First-principles data

When a C atom (in C2H6Ga; bonded to 3 H and Ga; one of 2 alike) of the adsorbed product of the step O-H* + GaMe3 → O-GaMe2* + CH4 on hydroxylated wurtzite ZnO(10-10) bearing terminal OH, bridging OH and H2O at 3.0, 3.0 and 3.0 per nm² respectively (adsorption density 0.75 nm⁻²) is calculated with PBEsol ΔSCF on r2SCAN+rVV10 geometries (remark: not checked against measurements; the product may have lower forms), the ΔE_B(C 1s) relative to gas-phase TMGa (C bound to 3 H and Ga) is -1.18 eV. When a C atom (in C2H6N; bonded to 3 H and N; one of 2 alike) of reacted Ta(NMe2)5 (split into C8H24N4Ta (on W) and C2H6N (on W)) on adsorbate-free W(110) (adsorption density 0.88 nm⁻²) is calculated with PBEsol ΔSCF on r2SCAN+rVV10 geometries (remark: not checked against measurements; other products may be lower), the C 1s XPS chemical shift vs. C bonded to 3 H and N in gas-phase Ta[N(CH3)2]5 (adsorbate-free surface work function added) is -0.14 eV. We ran PBEsol ΔSCF on r2SCAN+rVV10 geometries on a C atom (bonded to 2 H and 2 C) of intact adsorbed EtCOOH on monoclinic HfO2 (-111) surface after fluorination (18.3 × 10¹⁴ F atoms/cm²) (adsorption density 0.76 nm⁻²) (remark: not checked against measurements; the surface is metastable, as it has a lower form; a bond of the surface opens) and found that its core-level C 1s binding-energy shift (relative to C bonded to 2 H and 2 C in gaseous EtCOOH) is 0.19 eV. We ran PBEsol ΔSCF on r2SCAN+rVV10 geometries on a C atom (bonded to 2 H and 2 C; one of 2 alike) of intact adsorbed BuSH on (111) surface of iridium with 25% of its fcc hollows occupied by oxygen in a 2×2 superstructure (adsorption density 0.98 nm⁻²) (remark: not checked against measurements; the hole is probably overscreened in this small cell) and found that its core-level C 1s binding-energy shift (relative to C bonded to 2 H and 2 C in gaseous BuSH, the lower in binding energy of 2 such, after adding the adsorbate-free surface's work function) is -0.59 eV. When a C atom (bonded to H, 2 C and Hf, and to Ti of the surface) of intact adsorbed HfCp(NMe2)3 on bare TiSi2 (001) substrate (C54 phase) (adsorption density 0.64 nm⁻²) is calculated with PBEsol ΔSCF on r2SCAN+rVV10 geometries (remark: not checked against measurements; the thin slab distorts; the surface is metastable, as it has a lower form; partly dissociated, with a bond stretched by over 18%; at best metastable, as a reacted form is lower), the core-level C 1s binding-energy shift (relative to C bonded to H, 2 C and Hf in gaseous HfCp(NMe2)3, after adding the adsorbate-free surface's work function) is -1.62 eV. When a C atom (bonded to H, C and N; 2.9 Å above the adsorbate-free surface's top heavy atom) of intact adsorbed imidazole on hydroxylated m-ZrO2(-111) at a bridging OH coverage of 4.5 nm⁻² (adsorption density 0.75 nm⁻²) is calculated with PBEsol ΔSCF on r2SCAN+rVV10 geometries (remark: not checked against measurements), the core-level C 1s binding-energy shift (relative to C bonded to H, C and N in gaseous imidazole, 1.37 and 1.37 Å from its heavy neighbours) is -0.27 eV. We ran RPBE ΔSCF on r2SCAN+rVV10 geometries on a C atom (in CH3; bonded to 3 H, and to Ta of the surface) of reacted CH3F (split into CH3 (on Ta) and F (on Ta)) on adsorbate-free cubic-phase TaN(100) with structural distortion (adsorption density 0.65 nm⁻²) (remark: not checked against measurements; the thin slab distorts; the surface is metastable, as it has a lower form; the slab is probably too thin, so it may be 0.4 eV off; other products may be lower) and found that its vacuum-referenced C 1s BE shift (adsorbate-free substrate's work function added) from the gas-phase CH3F value for C with bonds to 3 H and F is -7.13 eV. We ran HSE06 ΔSCF on r2SCAN+rVV10 geometries on a C atom (bonded to H, N and C; one of 2 alike) of intact adsorbed pyridine on fluorinated anatase TiO2(101), with 5.2 terminal F and 5.2 bridging F per nm² (coverage 0.86 per nm²) (remark: not checked against measurements) and found that its ΔBE(C 1s) relative to C bonded to H, N and C in gaseous pyridine is 0.90 eV. We ran r2SCAN ΔSCF on r2SCAN+rVV10 geometries on a C atom (bonded to H and 2 C; C-C 1.38 to 1.41 Å) of intact adsorbed Pt(MeCp)Me3 on pristine GaAs(110) (adsorption density 0.74 nm⁻²) (remark: not checked against measurements; partly dissociated, with a bond stretched by over 18%) and found that its core-level C 1s binding-energy shift (relative to C bonded to H, 2 C and Pt in gaseous Pt(MeCp)Me3, 1.43, 1.43 and 2.33 Å from its heavy neighbours) is -1.14 eV, its initial-state part of the C 1s shift (relative to C bonded to H, 2 C and Pt in gaseous Pt(MeCp)Me3, 1.43, 1.43 and 2.33 Å from its heavy neighbours) is 0.14 eV and its final-state (screening) part of the C 1s shift (relative to C bonded to H, 2 C and Pt in gaseous Pt(MeCp)Me3, 1.43, 1.43 and 2.33 Å from its heavy neighbours) is -1.28 eV. When a C atom (in C9H23HfN2O; bonded to 3 H and C; one of 4 alike) of the adsorbed product of the step O-Hf(NEtMe)3* + iPrOH → O-Hf(NEtMe)2(OiPr)* + HNEtMe (earlier: Hf(NEtMe)4 binds at O-H and loses NEtMe as HNEtMe) on α-cristobalite SiO2(101) with 4.9 single silanols per nm² (coverage 0.61 per nm²) is calculated with PBEsol ΔSCF on r2SCAN+rVV10 geometries (remark: not checked against measurements; the product may have lower forms), the carbon 1s binding-energy shift relative to gas-phase (CH3)2CHOH C bonded to 3 H and C, averaged over 2 such atoms is -0.81 eV. When a C atom (in CH3; bonded to 3 H, and to Ga of the surface; one of 2 alike) of reacted GaMe3 (split into CH3Ga (on Ga and N) and 2 × CH3 (on Ga)) on bare GaN(10-10) (coverage 1.01 per nm²) is calculated with PBEsol ΔSCF on r2SCAN+rVV10 geometries (remark: not checked against measurements; other products may be lower), the ΔE_B(C 1s) relative to gas-phase TMGa (C bound to 3 H and Ga) is -1.17 eV. When a C atom (bonded to H and 2 C, and to Mo of the surface) of intact adsorbed RuCp2 on adsorbate-free Mo(110) (adsorption density 0.89 nm⁻²) is calculated with PBEsol ΔSCF on r2SCAN+rVV10 geometries (remark: not checked against measurements; partly dissociated, with a bond stretched by over 18%), the C 1s core-level shift relative to C bonded to H, 2 C and Ru in gas-phase RuCp2 (adsorbate-free surface's work function added) is -1.44 eV. We ran HSE06 ΔSCF on r2SCAN geometries on the C_N-S_N associate in w-AlN (charge 0, atom: C with 4 Al at 1.87 to 1.89 Å, part of the defect) (remark: such values missed their lab check) and found that its C 1s core-level binding energy shift relative to substitutional C on the N site in charge state -1 is 0.58 eV. When a C atom (in C3NiO3; bonded to O and Ni) of the adsorbed product of the step Ni(CO)4 → Ni(CO)3* + CO* on adsorbate-free Rh(111) (adsorption density 1.01 nm⁻²) is calculated with RPBE ΔSCF on r2SCAN+rVV10 geometries (remark: not checked against measurements; the product may have lower forms), the C 1s BE shift (adsorbate-free surface WF added, ref. C bound to O and Ni in Ni(CO)4 gas) is -2.98 eV. When a C atom (in a molecule with no bond to the surface; bonded to 3 H and N; one of 4 alike) of intact adsorbed Mo(NtBu)2(NMe2)2 on α-Al2O3 (0001) (hydroxylated, bridging OH: 15.3 nm⁻²) (adsorption density 0.73 nm⁻²) is calculated with HSE06 ΔSCF on r2SCAN+rVV10 geometries (remark: not checked against measurements), the C 1s binding energy shift with respect to C bonded to 3 H and N in vapour-phase Mo(NtBu)2(NMe2)2 is -0.87 eV. We ran r2SCAN ΔSCF on r2SCAN+rVV10 geometries on a C atom (in C11H22HfN3; bonded to H, 2 C and Hf; one of 4 alike) of reacted HfCp(NMe2)3 (split into C11H22HfN3 (on N and Si) and H (on N)) on bare (0001)-oriented β-Si3N4 surface (adsorption density 0.67 nm⁻²) (remark: not checked against measurements; the surface is metastable, as it has a lower form; other products may be lower) and found that its C 1s core-level shift with respect to C bound to H, 2 C and Hf in gas-phase CpHf(NMe2)3 is 0.33 eV, its initial-state part of the C 1s shift (relative to C bonded to H, 2 C and Hf in gaseous HfCp(NMe2)3) is 1.42 eV and its screening (final-state) part of the C 1s binding-energy shift vs. C bonded to H, 2 C and Hf in gas-phase cyclopentadienyltris(dimethylamido)hafnium is -1.09 eV. When a C atom (bonded to 2 H and 2 C; C-C 1.51 to 1.52 Å) of gaseous butanol (BuOH) (isolated molecule) is calculated with all-electron r2SCAN ΔSCF on r2SCAN+rVV10 geometries, the E_B(C 1s) − E_B(C 1s of C bonded to 4 H in gas-phase CH4) is -0.37 eV. When a C atom (bonded to 2 H, N and C; C-N 1.46 Å, C-C 1.53 Å; one of 3 alike) of intact adsorbed Hf(NEtMe)4 on Ru(0001) with a quarter monolayer of atomic oxygen adsorbed at hcp hollows in a (2×2) arrangement (adsorption density 0.57 nm⁻²) is calculated with r2SCAN ΔSCF on r2SCAN+rVV10 geometries (remark: not checked against measurements; the hole is probably overscreened in this small cell; a charge-transfer final state, so the main line may lie higher), the core-level C 1s binding-energy shift (relative to C bonded to 2 H, N and C in gaseous Hf(NEtMe)4, after adding the adsorbate-free surface's work function) is 0.48 eV and the final-state (screening) part of the C 1s shift (relative to C bonded to 2 H, N and C in gaseous Hf(NEtMe)4, after adding the adsorbate-free surface's work function) is -1.29 eV. When a C atom (bonded to H, N and 2 C; one of 2 alike) of intact adsorbed SiH3(NiPr2) on bare Si(100), with buckled dimers (p(2×2)) (coverage 0.85 per nm²) is calculated with HSE06 ΔSCF on r2SCAN+rVV10 geometries (remark: not checked against measurements; at best metastable, as a reacted form is lower), the core-level C 1s binding-energy shift (relative to C bonded to H, N and 2 C in gaseous SiH3(NiPr2)) is -0.22 eV. We ran HSE06 ΔSCF on r2SCAN+rVV10 geometries on a C atom (in C4H13N2Si; bonded to 3 H and N; one of 4 alike) of the adsorbed product of the step O-H* + SiH(NMe2)3 → O-SiH(NMe2)2* + HNMe2 on hydroxyl-terminated bixbyite In2O3(111) with 3.4 bridging OH groups per square nanometer (adsorption density 0.56 nm⁻²) (remark: not checked against measurements; the product may have lower forms) and found that its C 1s binding energy shift with respect to C bound to 3 H and one N in gaseous tris(dimethylamino)silane is -0.97 eV. When a C atom (bonded to 1 H at 1.09 Å and 3 Si at 1.86 to 1.87 Å; bonded to the added H; 0.7 Å into the 4H-SiC from the interface) at a Si vacancy with added 2 H (charge 0; 2.1 Å into the 4H-SiC from the interface) in a stack of SiO2 on 4H-SiC(11-20) is calculated with HSE06 ΔSCF (remark: atoms' shifts narrowly missed their lab check; one small model of the interface), the C 1s core-level shift (CLS) referenced to the same atom in the defect-free cell is 0.10 eV. When a C atom (in C4H10Al; bonded to 2 H, C and Al; one of 2 alike) of reacted AlEt3 (split into C4H10Al (on Ge) and C2H5 (on Ge)) on bare Ge(100), with buckled dimers (p(2×2)) (coverage 0.78 per nm²) is calculated with HSE06 ΔSCF on r2SCAN+rVV10 geometries (remark: not checked against measurements; other products may be lower), the XPS chemical shift of C 1s with respect to C bound to 2 H, C and Al in gaseous triethylaluminium is -0.98 eV. We ran PBEsol ΔSCF on r2SCAN geometries on a Hg_C center in cubic diamond (C) (charge -2, atom: C with 3 C at 1.48 Å and 1 Hg at 1.94 Å, 1.9 Å from the defect) (remark: such values missed their lab check; one k-point can split like atoms by about 0.3 eV) and found that its C 1s binding energy shift with respect to the pristine bulk is -4.01 eV. We ran RPBE ΔSCF on r2SCAN+rVV10 geometries on a C atom (bonded to 3 H and C; one of 3 alike) of intact adsorbed tBuCOOH on adsorbate-free Co(0001) (adsorption density 1.19 nm⁻²) (remark: not checked against measurements; the hole is probably overscreened in this small cell; a charge-transfer final state, so the main line may lie higher) and found that its core-level C 1s binding-energy shift (relative to C bonded to 3 H and C in gaseous tBuCOOH, a mean over 3 such atoms, after adding the adsorbate-free surface's work function) is 0.11 eV. We ran HSE06 ΔSCF on r2SCAN geometries on the Be_B-C_B associate in cubic BN (F-43m) (charge 0, atom: C with 4 N at 1.46 to 1.52 Å, part of the defect) (remark: such values missed their lab check) and found that its C 1s core-level binding energy shift relative to substitutional C on the N site in charge state -1 is 9.09 eV.